Calculated properties

DFT-r2SCAN run on As dangling bond (backed by two Ga) with added SH near the interface of Al2O3 on As-terminated GaAs(001), 0.7 Å beneath the top (001) surface of GaAs, As-terminated, in contact with Al2O3, interface 1 (remark: one site in one model; the site was built around H, so may be tight; a lower structure may be missing; the passivant doesn't stay bonded at the defect; the defect moves or rebonds away from this site; not checked against measurements) finished: passivation reaction energy (negative if exothermic) exchanging atoms with orthorhombic S8 and H2 molecules (Fermi level at mid-gap of GaAs) = -0.86 eV, passivation reaction energy (negative if exothermic) from H2S, releasing 1/2 H2 (Fermi level at mid-gap of GaAs) = -0.58 eV
DFT-HSE06 run on a Si dangling bond (backed by three O) with added SH near the interface of SiO2 on Si0.75Ge0.25(110) strained to Si, 4.3 Å into the amorphous SiO2 from interface 2 (remark: one site in one model; the site was built around H, so may be tight; a lower structure may be missing; not checked against measurements) finished: passivation reaction energy (negative if exothermic) exchanging atoms with orthorhombic S8 and H2 molecules (Fermi level at mid-gap of Si0.75Ge0.25) = -2.15 eV, passivation reaction energy (negative if exothermic) from H2S, releasing 1/2 H2 (Fermi level at mid-gap of Si0.75Ge0.25) = -1.73 eV